1. h-BN-like Al0.67Sc0.33N with 16.7% Ga substitution on the cation sublattice, layers constrained to be planar, stress-free, one quasi-random Al24Sc16Ga8N48 cell: r²SCAN+rVV10 (remark: not checked against measurements) total energy difference with respect to the wurtzite phase 120.1 meV per formula unit
2. substitutional Al on the Zr site with a paired O vacancy at the 180° domain boundary on the (100) plane in polar Pca2₁ ZrO2, with the tetragonal pattern reversed and the polar layers in register, charge +1, defect at (0, 0, 0) and (0.25, -0.25, -0.25) of the non-polar parent's cell, 3-fold O site, one defect per 51 Å² of wall: r²SCAN on r²SCAN+rVV10 geometries (remark: not checked against measurements; the defect partly reverses its neighbours; the defect changes its form as the wall passes; uncorrected for its images' field, which can attract the wall) abs(ΔE) between the two domains 0.403 eV
3. Ru (ruthenium) [P63/mmc, No. 194], jump of one solute W atom into a neighboring Ru vacancy, 2.7 Å jump with fractional vector 1, 1, 0: RPBE (remark: not checked against measurements) energy barrier Eb 2.00 eV
4. the fcc Rh(111) / about 10 Å of melt-quenched W2C / fcc Rh(111) junction, the lowest in energy of 3 small samples, listed from the bottom up, close-packed rows parallel, the two leads aligned: LAK + Landauer transport (remark: the same calculation in r2SCAN missed its lab check on sharp joins of pure metals; a learned potential made the glass) resistance–area product (RA) 2.59 fΩ m², mean electron reflectivity 85.3 %, G/A (Landauer) 0.3299 ×10¹⁵ S/m²
5. Ge(001)(2×1)-H, band of the wag of GeH2 bonded to two Ge (mixed with the twist of GeH2 bonded to two Ge; 2 modes per cell) at the reacting site before the step H* + H* → H2(g) (with both atoms from the first of two neighbouring top atoms that aren't dimerised (GeH-H and GeH-H); each site atom also has an outer H), 2.6 nm² cell: r²SCAN+rVV10 assigned motion's contribution to the vibrational band 76 %
6. α-quartz SiO2 [P3221], interstitial Pt, net spin 0 μB at charge 0 and 1 μB at charge -1: r²SCAN (remark: one charge is never the lowest (negative U); one vibration describes it poorly; such values missed their lab check) Huang–Rhys factor for lattice relaxation after the charge-state change -1 → 0, evaluated in charge state 0 120, effective mode energy in charge state 0, one-dimensional 0/-1 configuration coordinate 14 meV, effective mode energy in charge state -1, one-dimensional 0/-1 configuration coordinate 12 meV, photoluminescence linewidth at 0 K for recombination of a valence-band hole with the defect in charge state -1 0.53 eV
7. oxygen interstitial in low-density a-InGaZnO4 with a density of 5.53 g cm⁻³, at a site where it rests at charge 0 as a peroxide ion, with O bonded to Ga at 1.86 Å, and O bonded to Zn at 2.12 Å, Zn at 2.14 Å, In at 2.22 Å: DD-PBE0 (remark: a learned potential made the glass; not checked against measurements, and a related check on crystals missed; a single hole may be bound too weakly; one site in one model) defect correlation energy U_eff -1.45 eV
8. gaseous GeOBr2⁻, doublet, anion of: dibromooxogermanium: ωB97X-D3(BJ) Ge partial atomic charge (Hirshfeld) 0.17 e, O partial atomic charge (Hirshfeld) -0.53 e, net charge on each Br atom from Hirshfeld population analysis -0.32 e, unpaired spin population on germanium from Hirshfeld analysis 0.45, unpaired spin population on oxygen from Hirshfeld analysis 0.26, Hirshfeld spin density on each bromine atom 0.15
9. gaseous Ga(vinyl)3, name: trivinylgallium: ωB97X-D3(BJ) ZPE 3.447 eV
10. Cu_4 supported on the 0.5 ML (2×1) phase of O chemisorbed in the threefold hollows of Mo(110), lowest flat-lying form: r²SCAN+rVV10 r_min(Cu-Cu) within the cluster 2.27 angstrom, d_min(O_surf) 1.96 angstrom, total Bader charge of the cluster 0.36 e, cluster net spin magnetic moment from Hirshfeld analysis 0.0 Bohr magnetons, binding energy of the cluster to the surface, relative to the free cluster in the same frozen geometry (positive if bound) 7.22 eV
11. gas-phase reaction AlF3 + HCOOH → Al(HCOO)F2 + HF: ωB97M-V//ωB97X-D3(BJ) 298 K reaction enthalpy -36.9 kJ mol⁻¹, molar Gibbs energy change on reaction at 100 °C and a pressure of 1 bar -26.5 kJ mol⁻¹, molar Gibbs energy change on reaction at 200 °C and a pressure of 1 bar -23.9 kJ mol⁻¹, molar Gibbs energy change on reaction at 300 °C and a pressure of 1 bar -21.6 kJ mol⁻¹, molar Gibbs energy change on reaction at 400 °C and a pressure of 1 bar -19.4 kJ mol⁻¹
12. N2H4* → NH2NH* + H* on Ir(111) already carrying 7.8 × 10¹⁴ F adatoms/cm², 1.03 nm² cell: RPBE//rev-vdW-DF2 (remark: not checked against measurements) energy of reaction with all species adsorbed separately 0.61 eV
13. gaseous CNMe, name: methyl isocyanide: B2GP-PLYP-D3(BJ)//ωB97X-D3(BJ) (remark: not checked against measurements; the ion is at best metastable; a dipole-bound anion wouldn't show in this basis) AEA to a weakly bound anionic complex of fragments -0.17 eV
14. Al7BN8 [Cm, No. 8], O in an interstitial position, an ordered alloy: DD-RSH-CAM (remark: a lower state may be missing; a charge may not be stable; the guest may have taken a host atom's site; this method missed its lab check) highest stable charge q 4 e
15. loss of H⁺ from [MnO3(OH)]⁻ to give [MnO4]²⁻ in aqueous solution: PBE0-D3(BJ)/SMD//B3LYP-D4 with no outer waters and a literature proton hydration energy (remark: the same calculation in ωB97M-V/SMD missed its lab check; the method's mean absolute error on like measurements is 4.1 log units) dissociation constant (pKa, 25 °C) 12.9
16. rearranged form of bare C54-TiSi2(001), after adsorbing 3.8 H per nm², 1.57 nm² cell: r²SCAN+rVV10 mean Bader charge before modification of surface Si bonded to 1 H of the added atoms -0.61 e, q_Si from Bader analysis, averaged over surface Si with 1 bonded added H, after modification 0.12 e, mean length of the intact back bonds to Si, Ti before the modification (surface Si bonded to 1 H of the added atoms) 2.567 Å, mean length of the intact back bonds to Si, Ti after the modification (surface Si bonded to 1 H of the added atoms) 2.577 Å
17. Ba2PdP3 [P21/c, No. 14], r2SCAN structure, axes a < b < c: PBEsol + Boltzmann transport with a constant mean free path (remark: not checked against measurements; without dispersion, so weakly bound layers or chains may lie too far apart) transverse Lorentz-force magnetoresistance Δρ/ρ (mean over three axes, B × MFP = 100 T nm) 4.3 %, transverse Lorentz-force magnetoresistance Δρ/ρ (mean over three axes, B × MFP = 1000 T nm) 89 %, longitudinal orbital magnetoresistance Δρ/ρ at Bℓ = 100 T nm, averaged over three axes 2.7 %, longitudinal orbital magnetoresistance Δρ/ρ at Bℓ = 1000 T nm, averaged over three axes 42 %
18. otherwise H-covered Si(001)-2×1, band of the symmetric Si-H stretch of SiH3 bonded to Ge (one mode per cell) at the reacting site after the step SiH3Cl(g) → SiH3* + Cl* (at the two atoms of one dimer (bare Ge and bare Ge)), 2.4 nm² cell: r²SCAN+rVV10 (remark: the product may have lower forms) average length of the stretching bonds 1.484 angstrom, Cartesian interatomic force constant along the bond 16.8 eV/Å²
19. Si(110) with an overlayer of SiO2, Si atom (bonded to 1 H at 1.46 Å and 3 O at 1.60 to 1.63 Å; 4.3 Å into the amorphous SiO2 from the interface) in a stack: HSE06 ΔSCF (remark: atoms' shifts narrowly missed their lab check; one small model of the interface; the frozen core made Si's shifts 12% too large in test molecules; includes this model's interface dipole) Si 2p BE shift (reference: mean Si⁰ peak position inside the Si layer) 3.10 eV
20. ligand-exchange pathway from AlH(CH3)2 + SiH2I2 to Al(CH3)2I + SiH3I in the gas phase: ωB97M-V//ωB97X-D3(BJ) (remark: not checked against measurements) 298 K reaction enthalpy -84.1 kJ mol⁻¹, molar Gibbs energy change on reaction at 100 °C and a pressure of 1 bar -82.9 kJ mol⁻¹, molar Gibbs energy change on reaction at 200 °C and a pressure of 1 bar -82.6 kJ mol⁻¹, molar Gibbs energy change on reaction at 300 °C and a pressure of 1 bar -82.2 kJ mol⁻¹, molar Gibbs energy change on reaction at 400 °C and a pressure of 1 bar -81.9 kJ mol⁻¹
21. clean (111) surface of Rh, reaction F* + BF2* → BF3 (ligand's removal by a reducing agent's fragment; following BF3 → BF2* + F*; the grafted B is bonded to two Rh of the surface), 0.99 nm² cell: r²SCAN+rVV10 (remark: r2SCAN+rVV10's magnetism here may be an artefact) R(B-F) in the transition-state geometry, new bond 2.08 angstrom, R(B-Rh) in the transition-state geometry, shorter of the two bonds broken 3.12 angstrom, TS bond length of the longer of the two B–Rh bonds that are cleaved 3.42 angstrom, TS bond length r(F–Rh), shortest of 3 bonds broken in the reaction 2.21 angstrom, TS bond length r(F–Rh), longest of 3 bonds broken in the reaction 2.86 angstrom, minimum possible magnitude of the imaginary frequency at the saddle point 229 cm^-1
22. gas-phase reaction AlF3(py) → AlF3 + pyridine, py: pyridine: a collision-limit estimate on ωB97M(2)//PBE0-D3(BJ) (remark: not checked against measurements) log₁₀ of the upper-bound high-pressure-limit rate coefficient in s⁻¹ at 200 °C -1.9, log₁₀ of the upper-bound high-pressure-limit rate coefficient in s⁻¹ at 300 °C 1.5, log₁₀ of the upper-bound high-pressure-limit rate coefficient in s⁻¹ at 400 °C 3.9
23. the reaction CCCH2CHO* → CH2CHO* + C2* on W(110): RPBE//rev-vdW-DF2 Ea from the adsorbed reactant 0.60 eV
24. a-HfO2 with an OH site density of 6.7 sites/nm², (cyclopentadienyl)tris(dimethylamido)hafnium adsorbed on a full inhibitor layer of hexanethiol (bound by HexSH + OH* → C6H13S* + H2O; 4.2 per nm²), 1.19 nm² cell, gas at 10 Pa: transition-state theory on HSE06-D3(BJ)//r²SCAN+rVV10 (remark: not checked against measurements; one patch of a glass that a learned potential made; with estimated vibrations) log10(θ) at adsorption-desorption equilibrium for the intact molecule, 250 °C, reactions ignored -9.3
25. Al(CH3CH(CH2)CH3)3Cl* on Al3Sc(111) with mixed Al/Sc termination: rev-vdW-DF2 shortest Cl-Sc distance (adsorbate Cl, surface Sc) 2.46 angstrom, r_max(Al–C), adsorbate-internal bonds 2.01 angstrom, longest carbon-carbon bond length in the adsorbate 1.54 angstrom, intra-adsorbate Al–Cl bond length 2.46 angstrom
26. free-standing (101)-cut membrane of rutile-structured TiO2 (P42/mnm) comprising 6 cationic layers, 2×1 cell, with 3 H2O taken up on each face per 50 Å² cell: r²SCAN+rVV10 (remark: not checked against measurements; sensitive to the arrangement of H; the k-mesh can miss a band edge) depth of the bulk conduction band minimum below the higher of the two surface vacuum levels 4.04 eV, electron affinity from the bulk CBM at the surface with the lower vacuum level 3.97 eV
27. the gas-phase ion-pair formation e⁻ + MgCp(SH) → Mg(SH)⁺ + Cp⁻ + e⁻: B2GP-PLYP-D3(BJ)//ωB97X-D3(BJ) (remark: not checked against measurements) thermodynamic energy threshold E_thr at 0 K 9.03 eV
28. the reaction 2 Rh(C2H4)2Cp(g) + 9 AlH3(N(CH3)3)(g) → Rh2Al9(s) + 2 CpH(g) + 9 N(CH3)3(g) + 4 C2H4(g) + 25/2 H2(g): RPBE//rev-vdW-DF2 (remark: this method missed its lab check, putting depositions too far uphill) electronic energy of reaction -7.26 eV, thermodynamic driving force as ΔG of reaction at 200 °C, each gas at 1 bar -17.78 eV, thermodynamic driving force as ΔG of reaction at 300 °C, each gas at 1 bar -19.84 eV, thermodynamic driving force as ΔG of reaction at 400 °C, each gas at 1 bar -21.90 eV
29. Cl substituting for Sc at the Al3Sc(111)/Ti-terminated TiN(111) coincidence interface, one solute atom per 0.87 nm², matched at 1:4 surface cells, rotated by 0°, TiN strained by -3.4% and -3.4%: r²SCAN (remark: not checked against measurements; an idealized interface, with no sites tried inside the TiN; the conductor would break within itself first) free-surface segregation energy E_seg^FS (solute on the TiN fracture surface, referenced to a substitutional site in bulk Al3Sc, negative if bound) -4.35 eV
30. *Ta(CH3O)2N + *H → *Ta(CH3O)N + *CH3OH step over N-terminated ε-phase TaN(10-11): rev-vdW-DF2 (remark: this method puts whole depositions too far uphill) energy of reaction with all species adsorbed separately 1.95 eV
31. reaction cyclo[CH(SiI3)CHCHCHCH]* → (Cp)* + SiI3* on Co/Si-terminated CoSi(100): rev-vdW-DF2 TS Si···C distance (bond cleavage) 2.41 angstrom, modulus of the imaginary harmonic frequency of the transition structure on a rigid slab 108 cm^-1, q_ads(TS), net Bader charge -0.47 e, zero-point vibrational energy correction to the forward reaction barrier -0.05 eV
32. β-gallium oxide [C2/m, No. 12], C in an interstitial position, net spin 1 μB at charge +1 and 0 μB at charge 0, in a metastable form at charge +1: r²SCAN (remark: one charge is never the lowest (negative U); this method missed its lab check) charge-state transition level (+/0) referenced to the VBM 2.06 eV, charge-state transition level (+/0) under the CBM 0.96 eV